{"compound": "SnZrBr₆ (tin zirconium bromide)", "space_group": "R3̄", "method": "AM05", "incompressibility [GPa]": 11}
{"compound": "Cd6Hg2Se5Te3", "space_group": "P3m1", "method": "DFT (PBEsol)", "incompressibility [GPa]": 47}